Calculated properties

As measured, Cu3SbSe4 (I-42m) has a band gap of 0.31 eV (298 K).
Q: What does HSE06 give for Cu₃SbSe₄ in Pmm2?
A: The computed electronic band gap is 0.00 eV.

Experiment gives CuIn5S4Se4 (phase not stated) a band gap of 1.3 eV (film, spray-pyrolysed).
Task: estimate the HSE06 result for CuIn₅S₄Se₄ in P4̄2m.
Answer: computed largest Eg near the Fermi energy 1.360 eV and computed HOMO-LUMO energy gap ΔEHL 1.360 eV

Task: estimate the r²SCAN result for a neutral Sb-on-S antisite defect (next to 1 Cu and 1 S) in Rb₂Ba₃Cu₂Sb₂S₁₀ in C2/m (38-atom supercell, referenced to the pure elements).
Answer: ΔEf 1.80 eV

Task: estimate the HISS result for the (10-10) surface of SrRuGe3 in P63/mmc (10.6 Å film) (remark: doubtful: it includes the strain energy of another functional's geometry).
Answer: surface energy σ 1.34 J/m²

In experiments on undoped Ca2Nb2O7 (phase not stated), the band gap is 4.3 eV (powder).
Q: What does PBE0 give for a Cu substitutional on Nb in pyrochlore calcium pyroniobate (1-in-8 replacement) (remark: doubtful)?
A: The computed largest Eg near the Fermi energy is 1.490 eV, the net spin magnetic moment per cell is 0.000 Bohr magnetons and the highest spin magnetic moment among all atomic sites is 0.618 Bohr magnetons.

Q: What does GGA-PBEsol give for a two-dimensional (2D) nanosheet of ZrSSe (remark: doubtful)?
A: The IP is 5.76 eV.

Q: What does PET-OMat-S (machine-learned potential) give for Hf5Fe4Ga in P4/mmm?
A: The Hill shear modulus is 60.00 GPa, the Hill Young's modulus EH is 158.3 GPa, the elastic constant C11 is 242.6 GPa, the elastic constant C12 is 83.66 GPa, the elastic constant C13 is 113.4 GPa and the elastic constant C33 is 208.1 GPa.

Q: What does GGA-PBEsol give for RuRhCoAl in P3m1?
A: The elastic constant C12 is 136.3 GPa, the elastic constant C13 is 141.9 GPa, the elastic constant C33 is 440.4 GPa, the elastic constant C44 is 95.37 GPa, the highest spin magnetic moment among all atomic sites is 1.727 Bohr magnetons and the isotropic Poisson ratio (VRH) is 0.284.

Task: estimate the WC result for the Ag₂HgSiS₃Se(010) surface in Cm (11.8 Å slab).
Answer: electron affinity 4.67 eV

Task: estimate the HSE06 result for the Ti₃Pt₂PdZn₂Al(010) surface in Amm2 (19.3 Å slab).
Answer: computed electronic band gap 0.00 eV

Task: estimate the GGA-PBEsol result for V₄W in R3̄m.
Answer: V/N 13.5 A^3/atom

Q: What does N12 give for hexagonal FeNiGe (remark: not the ground state; doubtful: it includes the strain energy of another functional's geometry)?
A: The E_f is -0.33 eV per atom.

Q: What does GGA-PBEsol give for the PtNi₅(110) surface in P4/mmm (7.3 Å slab)?
A: The electron work function is 5.18 eV.

Q: What does r²SCAN+rVV10 give for Fe₄CoAl in P4/mmm (remark: doubtful: it includes the strain energy of another functional's geometry)?
A: The E_f is -0.13 eV per atom.

Q: What does MS-PBEl give for MgHfAs in Fmmm?
A: The computed electronic band gap is 0.00 eV.

Task: estimate the LDA result for a neutral La-on-Ag antisite defect in La₂AgSi in P2₁/m (32-site supercell).
Answer: electronic density of states near the Fermi level (within about 0.4 eV) 0.968 states/eV per atom

Task: estimate the r²SCAN+rVV10 result for Ti₂PtNiAl₂ in P6̄m2.
Answer: electronic density of states near the Fermi level (within about 0.2 eV) 0.724 states/eV per atom

Task: estimate the LDA result for the AuAgIn(100) surface in P4/nmm (8.9 Å slab) (remark: doubtful: it includes the strain energy of another functional's geometry).
Answer: surface energy σ 1.15 J/m²

Q: What does r²SCANh give for Fr₂AgInCl₆ in Fm3̄m?
A: The computed largest Eg near the Fermi energy is 2.452 eV and the computed HOMO-LUMO energy gap ΔEHL is 2.452 eV.

Q: What does TASK give for a Te substitutional on Se (next to 2 Pt and 1 Zr) in HfZr₂PtSe₈ in P2/m (1-in-16 replacement)?
A: The computed largest Eg near the Fermi energy is 1.060 eV and the computed HOMO-LUMO energy gap ΔEHL is 1.060 eV.

Task: estimate the PET-OMat-S (machine-learned potential) result for B₂Si₂Ge₂AsP in P4̄.
Answer: Hill shear modulus 76.55 GPa, Hill Young's modulus EH 183.8 GPa, elastic constant C11 182.5 GPa, elastic constant C12 62.99 GPa, elastic constant C13 62.79 GPa and elastic constant C33 177.6 GPa

Q: What does GGA-PBEsol give for the (010) surface of CaPdGe in P21/c (8.6 Å film)?
A: The surface energy σ is 1.15 J/m².

Task: estimate the r²SCAN result for the (001) surface of ZrCo4Ge6 in I-42m (12.8 Å film).
Answer: electron work function 5.07 eV

Q: What does rVV10 give for SnSSe in C2/m (remark: doubtful)?
A: The electron band mass is 0.16 m₀.